According to DFT-LDA, MgCdZn3SSe4 (space group Cm) has a ΔE_f of -0.8 eV per atom.